DFT results

| formula | symmetry | case | method | G₀W₀ ionisation potential (IP) [eV] | electron affinity χ at the G_0W_0 level [eV] |
|---|---|---|---|---|---|
| Bi2Ba2O5(100) | P21/c, #14 | against: water | G₀W₀@r²SCAN, with the vacuum from r²SCAN | 5.75 | 2.41 |